α-In<sub>2</sub>Se<sub>3</sub> bilayer whose upper layer (4-fold side down) shifts laterally from BcCaB to CaAbC over an AcBbA lower layer (4-fold side up), under -1% biaxial strain, stacking listed bottom to top, anions in uppercase by rev-vdW-DF2 (remark: not checked against measurements; a layer's own planes slip at some shifts, so it may keep its form only by symmetry; sensitive to the choice of valence shells) => shear DW energy (FK model) 0.618 eV/nm, tensile domain-wall energy per unit length in the FK model 1.140 eV/nm, tensile soliton width (Frenkel-Kontorova model) 6.58 nm
antiparallel bilayer HfS<sub>2</sub> sliding from AbC AcB to AbC BaC stacking, under -2% biaxial strain, stacking listed bottom to top, anions in uppercase by rev-vdW-DF2 (remark: not checked against measurements; sensitive to the choice of valence shells) => shear DW energy (FK model) 0.668 eV/nm, tensile domain-wall energy per unit length in the FK model 1.060 eV/nm, tensile soliton width (Frenkel-Kontorova model) 7.73 nm
antiparallel bilayer HfSe<sub>2</sub> sliding from AbC AcB to AbC BaC stacking, under +2% biaxial strain, stacking listed bottom to top, anions in uppercase by DFT-LDA (remark: not checked against measurements) => shear DW energy (FK model) 0.623 eV/nm, tensile domain-wall energy per unit length in the FK model 0.952 eV/nm, tensile soliton width (Frenkel-Kontorova model) 6.87 nm
a parallel bilayer of BN sliding from Ab Bc to Ab Ca stacking, under a vertical pressure of 8 GPa, sites lettered from the bottom, anions in capitals by rev-vdW-DF2 (remark: not checked against measurements; sensitive to the choice of valence shells) => shear DW energy (FK model) 1.253 eV/nm, tensile domain-wall energy per unit length in the FK model 2.007 eV/nm, tensile soliton width (Frenkel-Kontorova model) 6.22 nm